Computed values

We ran HSE06-D3(BJ)//r²SCAN+rVV10 with a ωB97M-V cluster correction on the reaction N-Zr(NH2)2(NMe2)* + NH3 → N-Zr(NH2)3* + HNMe2 (co-reactant's ligand exchange; following N-H* + Zr(NMe2)4 → N-Zr(NMe2)3* + HNMe2 and then N-Zr(NMe2)3* + NH3 → N-Zr(NH2)(NMe2)2* + HNMe2 and then N-Zr(NH2)(NMe2)2* + NH3 → N-Zr(NH2)2(NMe2)* + HNMe2; the grafted Zr is bonded to one N, one NH and one NH2 of the surface) on β-Si3N4(0001) with 6.0 NH2 and 6.0 NH per nm² (1.50 nm² cell) (remark: not checked against measurements) and found that its ΔE from infinitely separated reactants to infinitely separated products is 0.20 eV, its ΔE (separated reactants → adsorbed products, before desorption) is -0.31 eV and its energy change on desorption of the product molecule (adsorbed → gas) is 0.51 eV.
We ran DD-r²SCAN on O on F's site next to O on F's site in CaF2 in Fm-3m (in its lowest form at each charge) (remark: the supercell may bias an open shell's anisotropy; not checked against measurements) and found that its (dE_f/dε_∥)_min over orientations, (001) biaxial strain, tension positive, q = +1, EF = E_VBM is -116 meV/%, its max. slope of formation energy vs. (001) biaxial tensile strain across orientational variants of the defect, q = +1, EF = VBM is -35 meV/%, its minimum ∂E_form/∂ε over orientations, uniaxial tension along [110] with lateral relaxation, charge state +1, Fermi level at Ev is -60 meV/% and its strain coefficient of the formation energy (tension positive) for uniaxial loading along [110] with free lateral relaxation, most positive over orientations, charge +1, Fermi level at EV is -4 meV/%.